Computed values

r2SCAN+rVV10 gives a free-standing (011) film of 6 cation layers cut from polar orthorhombic (Pca21) HfO2 (polar axis c, with 3 H2O taken up on each face and 1 × (H⁺ taken off on the positive face and H⁺ added on the negative face) per 37 Å² cell) (remark: not checked against measurements) an effective coordination number (ECoN) of cation layer 1 from the positive polar face of 6.4, an effective coordination number (ECoN) of cation layer 2 from the positive polar face of 6.9, an effective coordination number (ECoN) of cation layer 3 from the positive polar face of 6.8, an effective coordination number (ECoN) of cation layer 4 from the positive polar face of 6.7, an effective coordination number (ECoN) of cation layer 5 from the positive polar face of 6.8 and an effective coordination number (ECoN) of cation layer 6 from the positive polar face of 6.3.

r2SCAN ΔSCF on r2SCAN+rVV10 geometries gives a Cl atom (bonded to Si, and to Si of the surface) of intact adsorbed Si2Cl6 on p(2×2) asymmetric-dimer reconstruction of clean Si(100) (θ = 0.85 nm⁻²) (remark: its lab check passed, but had no case like this; at best metastable, as a reacted form is lower) a Cl 2p3/2 core-level binding energy (CLBE, from the surface's pre-adsorption vacuum level, aligned to one measured peak) of 205.08 eV.

TASK on r2SCAN geometries gives the P63mc phase of ZnO incorporating 2.6×10²¹ Si atoms per cm³ in place of 6.25% of its Zn atoms (neutral dopants in a periodic supercell, undoped r2SCAN lattice parameters, without SOC) (remark: not checked against measurements) an electron–dopant coupling strength (RMS matrix element × cell volume, Δk = 0.60 Å⁻¹, 1.05 eV from the CB edge) of 70 eV Å³.

rev-vdW-DF2 gives CH3C(CH2)CH3 adsorbed on Si-terminated tetragonal WSi2(112) a shortest C-Si distance (adsorbate C, surface Si) of 1.94 angstrom and a d_max(C-C) within the adsorbate of 1.55 angstrom.

r2SCAN + Landauer transport predicts that the (33-61) twin interface in WC-type MoP (remark: this method missed its lab check on pure metals' clean boundaries) has a specific resistance of 2.61 fΩ m², a mean electron reflectance of 61.2 % and a specific Landauer conductance (per unit area) of 0.2348 ×10¹⁵ S/m².

PBEsol gives vacancies created by randomly removing N atoms in TaN (space group Fm-3m) (24% of N sites, equivalent to 12.0 per 100 total lattice sites) (remark: the perfect host distorts too) a ρ of 15.6 g/cm^3 and a volume change relative to the perfect crystal with the same number of lattice sites (uncertainty at least 0.5 percentage points) of -3.1 %.

B2GP-PLYP-D3(BJ)//ωB97X-D3(BJ) predicts that the gas-phase dissociative ionization e⁻ + SiF(NCO) → Si(NCO)⁺ + F + 2 e⁻ (remark: not checked against measurements) has a minimum energy thermochemically required for the reaction at 0 K of 13.15 eV.

scalar-relativistic r2SCAN gives a free pair of neutral aluminum and potassium atoms (lowest unrestricted SCF solution located) a net number of unpaired electrons at 0.4 Å of 2, a net number of unpaired electrons at 0.45 Å of 2, a net number of unpaired electrons at 0.9 Å of 2, a net number of unpaired electrons at 1 Å of 2, a net number of unpaired electrons at 1.1 Å of 2 and a net number of unpaired electrons at 1.2 Å of 2.